DFT results

We ran r²SCAN+rVV10 on the reaction O-Sb(NMe2)2* + H2S → O-Sb(NMe2)(SH)* + HNMe2 (co-reactant's ligand exchange; following O-H* + Sb(NMe2)3 → O-Sb(NMe2)2* + HNMe2; the grafted Sb is bonded to one O of the surface) on α-cristobalite SiO2(101) with 4.9 single Si-OH groups per nm² (surface supercell of 1.63 nm²) and found that its qB(reacting Sb, TS) is 1.74 e, its qB(reacting N, TS) is -1.18 e, its qB(reacting S, TS) is -0.32 e and its qB(reacting H, TS) is 0.28 e.

We ran r²SCAN with half a core hole on an O atom (neighbours Ga at 1.90 Å (which has 5 O), Zn at 1.90 Å (4 O), Zn at 1.95 Å (4 O)) in Ga-Zn-O in the amorphous phase (Ga:Zn at. ratio 2:1) (sample 2, generated by quenching, no defect introduced, smeared by 1 eV, energy axis anchored to the peak position measured for ZnO) (remark: such values missed their lab check; a learned potential made the glass) and found that its O K-edge onset energy (σ = 0.25 Mb) is 531.88 eV, its centre of gravity of the oxygen K-edge X-ray absorption spectrum over 528–548 eV is 538.92 eV, its location of the 1st of 3 maxima in the O K-edge absorption cross-section is 535.7 eV, its energy of the 2nd of 3 peaks in the O K-edge XANES is 538.9 eV and its O K-edge XANES peak position (peak 3 of 3) is 544.6 eV.

When trifluoroacetylacetone (enol) adsorbed on bare monoclinic ZrO2(-111) (0.75 intact molecules per nm²) is calculated with r²SCAN+rVV10 (remark: at best metastable, as a reacted form is lower in r2SCAN+rVV10), the shortest C_ads–Zr_surf bond distance is 2.75 Å, the shortest O_ads–Zr_surf bond distance is 2.27 Å, the shortest C_ads–O_surf bond distance is 1.38 Å, the maximum change in C–C bond length upon adsorption is 0.160 Å, the maximum change in C–O bond length upon adsorption is 0.132 Å and the maximum change in O–H bond length upon adsorption is -0.015 Å.

We ran PBEsol on HSE06 geometries on the complex formed by substitutional bismuth and substitutional gold in diamond cubic Si (charge -1, spin 1/2, about C1 symmetry, nucleus: Si with 4 Si at 2.36 to 2.37 Å, 3.81 Å from the atom with the most spin, mean of 2 alike) (remark: the isotropic part lacks core polarization) and found that its ²⁹Si Fermi contact term is -21.5 MHz and its ²⁹Si anisotropic hyperfine parameter b (with A∥ = a + 2b) is -3.32 MHz.